amorphous HfO2 on amorphous InGaZnO4, O atom (bonded to 2 Ga at 1.81 to 1.82 Å with an angle of 110°; 3.7 Å from the defect's centre; 4.4 Å into the amorphous InGaZnO4 from the interface) at a Ga vacancy with added 2 H (charge -1; 4.0 Å into the amorphous InGaZnO4 from the interface) in a stack; HSE06 ΔSCF (remark: atoms' shifts narrowly missed their lab check; one small model of the interface; includes a wider rearrangement of the stack; the passivant doesn't stay bonded at the defect); defect-induced shift in the O 1s binding energy of the same atom: -0.74 eV
amorphous InGaZnO₄ with an amorphous SiO₂ overlayer (model #2), O atom (bonded to 1 Al at 1.76 Å and 2 Zn at 1.91 to 1.95 Å; bonded to the added Al; 5.5 Å into the amorphous InGaZnO4 from the other interface) at Al on Ga's site with added H (charge +1; 6.3 Å into the amorphous InGaZnO4 from the interface) in a stack; HSE06 ΔSCF (remark: atoms' shifts narrowly missed their lab check; one small model of the interface; includes a wider rearrangement of the stack); EB − ⟨EB⟩ for O 1s (average taken inside the amorphous InGaZnO₄ without the defect): 0.27 eV
amorphous HfO₂ on an amorphous In₂O₃ substrate, O atom (bonded to 1 H at 0.97 Å and 2 In at 2.09 to 2.18 Å; bonded to the added H; 2.7 Å into the amorphous In2O3 from the interface) at interstitial H (charge +1; 2.1 Å into the amorphous In2O3 from the interface) in a stack; r2SCAN ΔSCF on HSE06 geometries (remark: atoms' shifts narrowly missed their lab check; one small model of the interface); EB − ⟨EB⟩ for O 1s (average taken inside the amorphous In₂O₃ without the defect): 1.78 eV
beta-gallium sesquioxide (C2/m), gold replacing gallium, charge -2, on the Ga site with 6 O at 1.94 to 2.07 Å, atom: O with 2 Ga at 1.86 to 1.88 Å and 1 Au at 2.04 Å, 2.0 Å from the defect; HSE06 ΔSCF on r2SCAN geometries (remark: such values missed their lab check); O 1s binding energy shift with respect to the corresponding site in the pristine bulk: -0.97 eV; O 1s XPS chemical shift vs. the mean of all oxygen sites in the defect-free crystal: -1.20 eV
hydroxylated (0001) slab of wurtzite ZnO (bridging OH: 5.6 nm⁻²), O atom (in CH3O; bonded to C, and to 3 Zn of the surface) of the adsorbed product of the step OH* + MeOH → OMe* + H2O, coverage 0.92 per nm²; PBEsol ΔSCF on r2SCAN+rVV10 geometries (remark: not checked against measurements; the slab has an unscreened polarization field; the product may have lower forms); O 1s core-level shift (CLS) with respect to O bonded to H and C in gas-phase MeOH: -4.70 eV
alpha-quartz silicon(IV) oxide (P3₂21), copper interstitial defect next to zirconium replacing silicon, charge +1, atom: O with 1 Si at 1.63 Å, 1 Zr at 2.00 Å and 1 Cu at 2.04 Å, 2.0 Å from the defect; PBEsol ΔSCF on r2SCAN geometries (remark: such values missed their lab check); O 1s core-level shift relative to the perfect crystal: 0.55 eV
O-covered Mo(110) (0.50 ML, threefold sites, 2×1), O atom (in C4H10O3P; bonded to P, and to Mo of the surface; accepting an H bond from O) of reacted BuPO3H2 (split into C4H10O3P (on Mo) and H (on O)), coverage 0.55 per nm²; PBEsol ΔSCF on r2SCAN+rVV10 geometries (remark: not checked against measurements; other products may be lower); core-level O 1s binding-energy shift (relative to O bonded to P in gaseous BuPO3H2, after adding the adsorbate-free surface's work function): -0.04 eV
4H-SiC/SiO₂ heterostructure formed on the polar faces, O atom (bonded to 2 Si at 1.61 to 1.62 Å with an angle of 157°; 3.3 Å from the defect's centre; 2.2 Å into the amorphous SiO2 from the interface at the C face (000-1) of 4H-SiC) at a C dangling bond (backed by three Si) with added Cl (charge 0; 0.1 Å into the 4H-SiC from the interface at the C face (000-1) of 4H-SiC) in a stack; PBEsol ΔSCF on HSE06 geometries (remark: atoms' shifts narrowly missed their lab check; one small model of the interface); defect-induced shift in the O 1s binding energy of the same atom: -0.26 eV; initial-state term of ΔEB(O 1s) relative to the same atom in the defect-free model: -0.23 eV; final-state term of ΔEB(O 1s) relative to the same atom in the defect-free model: -0.03 eV
amorphous indium gallium zinc oxide with an atomic ratio of In:Ga:Zn = 2:1:3, O atom (of those within 4 Å) whose 1s level changes most at an O vacancy (charge 0); r2SCAN ΔSCF (remark: not checked against measurements; a learned potential made the glass; some sites may ionize in a larger cell; some sites include a lasting rearrangement of the glass); ΔEB(O 1s) relative to the O average in the defect-free film (mean of 27 sites): -0.14 eV; Eb(O 1s, lowest of 27 sites) − Eb(O 1s, defect-free film mean): -1.12 eV; highest O 1s core-level shift among 27 sites, relative to the mean O 1s binding energy of the defect-free film: 0.62 eV; 1-standard-deviation spread of the O 1s XPS chemical shift over 27 sites: 0.44 eV; mean core-level binding-energy shift ΔEB of O 1s (3 sites bonded to 2 In and 1 Ga, zero at the O average of the defect-free film): -0.05 eV; mean core-level binding-energy shift ΔEB of O 1s (4 sites bonded to 2 In and 2 Zn, zero at the O average of the defect-free film): -0.35 eV
HfO₂(1̄11) (monoclinic, hydroxylated, 2.3 terminal OH nm⁻² + 2.3 bridging OH nm⁻²), O atom (in C9H21O3Ti; bonded to C and Ti, and to Hf of the surface; one of 2 alike) of the adsorbed product of the step O-H* + Ti(OiPr)4 → O-Ti(OiPr)3* + iPrOH, coverage 0.76 per nm²; r2SCAN ΔSCF on r2SCAN+rVV10 geometries (remark: not checked against measurements; the product may have lower forms); O 1s XPS chemical shift vs. O bonded to C and Ti in gaseous Ti(O-i-Pr)4: 0.13 eV; initial-state part of the O 1s shift (relative to O bonded to C and Ti in gaseous Ti(OiPr)4): 1.15 eV
sandwich of non-crystalline SiO₂ between TiN(001) slabs (oxygen content raised by 1.7 atoms per nm²), added O atom (bonded to 6 Ti at 2.15 to 2.27 Å; 4.2 Å into the electrode from the electrode's outer plane) at O on N's site (4.2 Å into the electrode from the electrode's outer plane) in a stack; PBEsol ΔSCF on r2SCAN geometries (remark: atoms' shifts narrowly missed their lab check; one small model of the interface; the shift's zero is unsure by a few tenths of an eV; includes this model's interface dipole); ΔBE(O 1s) vs. the defect-free a-SiO₂ average at 3–5.5 Å from the metal: -1.03 eV; initial-state O 1s binding-energy shift with respect to the mean peak position 3–5.5 Å from the metal in amorphous SiO₂ without the defect: 1.16 eV; O 1s ΔBE, final-state part (ref. mean line 3–5.5 Å from the metal in defect-free a-SiO₂): -2.19 eV
amorphous In-Ga oxide (In:Ga = 1:1), O atom (neighbours Ga at 2.01 Å (which has 5 O), In at 2.16 Å (5 O), In at 2.24 Å (4 O), In at 2.34 Å (6 O); 2.62 Å from the defect) at an O vacancy (charge +2; the missing O was bonded to 2 In and 1 Ga; nearest metals In at 2.3 Å, In at 2.4 Å, Ga at 3.3 Å, In at 3.4 Å and In at 3.6 Å); r2SCAN ΔSCF (remark: not checked against measurements; a learned potential made the glass; without the cell's charged background, about 0.2 eV higher per unit of positive charge); O 1s core-level shift (CLS) from the mean O binding energy in the pristine film: 0.82 eV
Al₂O₃ film on the GaN(0001) substrate, O atom (bonded to 4 Ga at 1.97 to 2.14 Å; 0.2 Å from the defect's centre; 1.6 Å into the GaN from the interface at the Ga face (0001) of GaN) at an N vacancy (charge +3; 1.5 Å into the GaN from the interface at the Ga face (0001) of GaN) in a stack; r2SCAN ΔSCF on HSE06 geometries (remark: atoms' shifts narrowly missed their lab check; one small model of the interface; the glass has partly ordered; includes a wider rearrangement of the stack; atoms move off their sites); defect-induced shift in the O 1s binding energy of the same atom: 1.15 eV
ordered Hf₀.₅Zr₀.₅O₂ (Pc), hafnium vacancy defect next to tantalum replacing hafnium, polar orthorhombic phase, Hf and Zr in alternate (001) planes, charge -3, atom: O with 2 Zr at 2.05 to 2.10 Å and 1 Hf at 2.12 Å, 2.3 Å from the defect; r2SCAN ΔSCF (remark: such values missed their lab check); O 1s binding energy shift with respect to the corresponding site in the pristine bulk: -1.20 eV; O 1s XPS chemical shift vs. the mean of all oxygen sites in the defect-free crystal: -0.98 eV; O 1s BE shift due to initial-state effects, relative to the same lattice site in the pristine bulk: -1.08 eV; final-state contribution to the O 1s core-level shift relative to the same site in the perfect crystal: -0.12 eV
a-Al₂O₃ on (2̄01)-oriented β-Ga₂O₃, O atom (bonded to 3 Ga at 1.87 to 1.99 Å; 2.9 Å from the defect's centre; 3.1 Å into the β-Ga2O3 from the interface) at an O vacancy (charge +2; 3.1 Å into the β-Ga2O3 from the interface) in a stack; HSE06 ΔSCF (remark: atoms' shifts narrowly missed their lab check; one small model of the interface; the glass has partly ordered); O 1s core-level binding-energy shift vs. the mean line in undefected β-Ga₂O₃: 0.72 eV
amorphous indium gallium zinc oxide with an atomic ratio of In:Ga:Zn = 10:1:1, O atom (neighbours In at 2.05 Å (which has 5 O), In at 2.09 Å (6 O), In at 2.10 Å (4 O); 2.18 Å from the defect) at an O vacancy (charge +2; the missing O was bonded to 4 In; nearest metals In at 2.2 Å, In at 2.4 Å, In at 2.7 Å, In at 2.8 Å and In at 3.5 Å); HSE06 ΔSCF on r2SCAN geometries (remark: not checked against measurements; a learned potential made the glass; without the cell's charged background, about 0.2 eV higher per unit of positive charge); O 1s core-level shift (CLS) from the mean O binding energy in the pristine film: 0.18 eV
Al₂O₃ layer on the (001) surface of silicon, O atom (bonded to 3 Al at 1.82 to 2.15 Å; 4.8 Å from the defect's centre; 6.5 Å into the amorphous Al2O3 from the interface) at an O vacancy (charge 0; 3.8 Å into the amorphous Al2O3 from the interface) in a stack; r2SCAN ΔSCF on HSE06 geometries (remark: atoms' shifts narrowly missed their lab check; one small model of the interface; includes a wider rearrangement of the stack; not converged with the cell's size); EB − ⟨EB⟩ for O 1s (average taken inside the amorphous Al₂O₃ without the defect): 0.52 eV
Al2O3 on Al0.25Ga0.75N(0001), O atom (bonded to 3 Al at 1.74 to 1.90 Å; 2.2 Å from the defect's centre; 3.0 Å into the amorphous Al2O3 from the interface at the Ga face (0001) of Al0.25Ga0.75N) at an O vacancy (charge 0; 3.6 Å into the amorphous Al2O3 from the interface at the Ga face (0001) of Al0.25Ga0.75N) in a stack; HSE06 ΔSCF (remark: atoms' shifts narrowly missed their lab check; one small model of the interface; the glass has partly ordered); defect-induced shift in the O 1s binding energy of the same atom: 0.10 eV
amorphous HfO2 on amorphous SiO2, O atom (bonded to 1 H at 0.98 Å, 1 Si at 1.66 Å and 1 Hf at 2.35 Å; bonded to the added H; 0.7 Å into the amorphous SiO2 from the interface) at interstitial H (charge +1; 0.9 Å into the amorphous SiO2 from the interface) in a stack; PBEsol ΔSCF on HSE06 geometries (remark: atoms' shifts narrowly missed their lab check; one small model of the interface); defect-induced shift in the O 1s binding energy of the same atom: 2.77 eV; initial-state term of ΔEB(O 1s) relative to the same atom in the defect-free model: 2.14 eV; final-state term of ΔEB(O 1s) relative to the same atom in the defect-free model: 0.63 eV
amorphous Al₂O₃ on an amorphous InGaZnO₄ substrate, O atom (bonded to 1 Zn at 1.99 Å and 3 In at 2.15 to 2.22 Å; 3.2 Å from the defect's centre; 3.0 Å into the amorphous InGaZnO4 from the interface) at an O vacancy with added N (charge +1; 0.1 Å into the amorphous InGaZnO4 from the interface) in a stack; r2SCAN ΔSCF on HSE06 geometries (remark: atoms' shifts narrowly missed their lab check; one small model of the interface; includes a wider rearrangement of the stack); defect-induced shift in the O 1s binding energy of the same atom: 0.13 eV
amorphous Ga-Zn-O with Ga:Zn = 1:1, O atom (of a hydroxyl; neighbours Ga at 1.86 Å (which has 5 O), Zn at 1.94 Å (4 O); H at 0.983 Å; 0.98 Å from the defect) at interstitial H (charge -1; as a hydroxyl; nearest metals Zn at 2.4 Å, Ga at 2.5 Å, Ga at 2.6 Å, Zn at 2.7 Å and Ga at 3.0 Å); LAK ΔSCF on r2SCAN geometries (remark: a learned potential made the glass; metals trap two of the electrons; includes a lasting rearrangement of the glass; without the cell's charged background, about 0.2 eV higher per unit of positive charge); O 1s core-level shift (CLS) from the mean O binding energy in the pristine film: 0.96 eV
amorphous Ga-Zn oxide (Ga:Zn = 5:1), O atom (neighbours Ga at 1.77 Å (which has 4 O), Ga at 1.90 Å (5 O); 3.57 Å from the defect) at an O vacancy holding one H (charge -1; as H on metal; the missing O was bonded to 3 Ga; nearest metals Ga at 1.6 Å, Ga at 2.1 Å, Ga at 2.2 Å, Zn at 3.2 Å and Ga at 3.6 Å); LAK ΔSCF on r2SCAN geometries (remark: not checked against measurements; a learned potential made the glass; metals trap two of the electrons; without the cell's charged background, about 0.2 eV higher per unit of positive charge); O 1s core-level shift (CLS) from the mean O binding energy in the pristine film: -1.21 eV
clean AlN(101̄0), O atom (bonded to C, and to Al of the surface) of intact adsorbed hexafluoroacetylacetone (enol), coverage 1.08 per nm²; r2SCAN ΔSCF on r2SCAN+rVV10 geometries (remark: not checked against measurements; at best metastable, as a reacted form is lower); core-level O 1s binding-energy shift relative to O bonded to C in gaseous Hhfac: -2.09 eV; initial-state part of the O 1s shift (relative to O bonded to C in gaseous Hhfac): -1.17 eV; final-state (screening) contribution to the O 1s core-level binding-energy shift relative to O bonded to C in gaseous Hhfac: -0.92 eV
Si0.5Ge0.5(100), with OH on each dimer's Si and H on its Ge, on alternate sides of the row, O atom (bonded to Ru, and to Si of the surface; one of 2 alike) of intact adsorbed RuO4, coverage 0.82 per nm²; r2SCAN ΔSCF on r2SCAN+rVV10 geometries (remark: not checked against measurements; one random arrangement of the alloy; at best metastable, as a reacted form is lower; a bond of the surface opens; less sure, as electrons probably drifted into a level that the hole pulls down); O 1s binding energy minus that of O bonded to Ru in gaseous RuO₄: -4.40 eV; final-state contribution to the O 1s core-level shift relative to O bonded to Ru in gas-phase RuO₄: -1.86 eV